Crystal & System & Theory & Remark & EB(Pt 4f7/2) (EF = 0, calibrated to one experimental line) [eV] & Pt 4f7/2 chemical shift referenced to the substrate's own Pt 4f7/2 line [eV] & Pt 4f7/2 initial-state shift vs. the substrate line [eV] & Pt 4f7/2 XPS shift due to final-state effects, measured from the substrate's own peak [eV] \\
\hline
pristine Pt(111) & surface Pt atom (bonded to 9 Pt, and to Cl of the adsorbate; level with the adsorbate-free surface's top heavy atom; one of 4 alike) beside the adsorbed product of the step BCl3 → BCl2* + Cl*, coverage 0.94 per nm² & r2SCAN ΔSCF on r2SCAN+rVV10 geometries & its lab check passed, but had no case like this; the program warned about the relaxation's electronic state; the product may have lower forms & 71.02 & -0.04 & -0.19 & 0.15 \\